First-principles data

## Hf5YN6 [No. 12]
DFT-PBEsol results
enthalpy of formation: -1.88 eV per atom

## LaNa2SbTe4 [No. 10]
PET-OMAD-S (machine-learned potential) results
enthalpy of formation: -0.82 eV per atom

## PdNbHf [No. 129]
DFT-HSE06 results
remark: doubtful: it includes the strain energy of another functional's geometry
enthalpy of formation: -0.51 eV per atom

## InLaO3 [No. 74]
SevenNet-l3i5 (machine-learned potential) results
enthalpy of formation: -2.49 eV per atom